Computed values

At the TM level, SeSiY2 in P4/mmm, no. 123 shows a ΔHf of -1.41 eV/atom.
At the RPA@r2SCAN level, BCRb in P63/mmc, no. 194 shows a ΔHf of 0.31 eV/atom.
According to MS1, AlW in P4/nmm, no. 129 has a ΔHf of -0.11 eV/atom.
According to r2SCAN, N3ScZr2 in Immm, no. 71 has a ΔHf of -2.06 eV/atom.
According to PET-MAD-S 1.6 (machine-learned potential), AlAsBGaInN3 in P1, no. 1 has a ΔHf of -0.31 eV/atom.
According to PBEsol, HgLi2Se4Si in I-42m, no. 121 has a ΔHf of -0.71 eV/atom.
According to PBEsol, Pt2Ge in I4/mmm has a ΔHf of -0.40 eV/atom.
According to PET-OMat-S (machine-learned potential), V3Mo5 in P4/mmm has a ΔHf of -0.12 eV/atom.
At the PBEsol level, Cu2Nb6NiPt3 in C2/m, no. 12 shows a ΔHf of -0.35 eV/atom.
At the r2SCAN+D3(BJ)-ATM level, ScV3O4Br4 in Fmm2 shows a ΔHf of -2.34 eV/atom.
At the SOGGA11 level, Sc2RuNi in Fm-3m shows a ΔHf of -0.55 eV/atom.
At the PBEsol level, Hg2MgTe3 in Imm2, no. 44 shows a ΔHf of -0.36 eV/atom.